Simulation summary

When a Mn₃Co₃Si₂(112̄0) slab [No. 160] (7.9 Å slab) is calculated with GGA-PBEsol (remark: doubtful), the theoretical bandgap is 0.00 eV. When low cristobalite (silicon dioxide) is calculated with r²SCAN, the theoretical bandgap is 6.33 eV. Measurements on SiO2 (phase not stated) find a band gap of 9.0 eV (300 K). When the (110) surface of Ca2AgIn [Fm-3m] (10.5 Å film) is calculated with GGA-PBEsol, the theoretical bandgap is 0.00 eV. When CrSb₃Se₆S₂ [No. 12] is calculated with vdW-DF-C09, the theoretical bandgap is 0.00 eV. When the (010) face of Sr₃As₂ (tristrontium diarsenide) [No. 71] (11.9 Å slab) is calculated with HISS+SOC, the theoretical bandgap is 0.86 eV. We ran HSE06+D3(BJ) on a free-standing 2D crystal of Ta₂W₃S₁₀ [No. 8] (2-layer slab) and found that its theoretical bandgap is 0.00 eV. We ran GGA-PBEsol on a MgNi₄P₂(101̄1) slab [No. 166] (9.7 Å slab) and found that its theoretical bandgap is 0.00 eV. When a Ti₂MoGe₂(101) slab [No. 127] (12.3 Å slab) is calculated with GGA-PBEsol, the theoretical bandgap is 0.00 eV. We ran AM05 on Ti₂TaMoPt₄Al₈ [No. 42] and found that its theoretical bandgap is 0.00 eV. We ran HSE12 on a CoAg(112̄0) slab [No. 156] (4.0 Å slab) and found that its theoretical bandgap is 0.00 eV. We ran HSE06 on an Al₅NAs₄(010) slab [No. 8] (7.7 Å slab) and found that its theoretical bandgap is 1.96 eV. When Sc₂PtSn [No. 11] is calculated with r2SCAN+SOC, the theoretical bandgap is 0.00 eV. When the (101) surface of Sc3Mo4 [I4/mmm] (9.4 Å film) is calculated with optB88-vdW, the theoretical bandgap is 0.00 eV. We ran v2-sregTM on Sr₂CaAu [No. 62] and found that its theoretical bandgap is 0.00 eV. When a thin (100)-oriented layer of Pt₂Pd₂Sn (~9 Å thick ({100} of the parent tetragonal lattice), outermost Pd replaced by Co) is calculated with GGA-PBEsol, the theoretical bandgap is 0.00 eV. When Sc6TaO12 [R-3] is calculated with HSE06, the theoretical bandgap is 0.00 eV.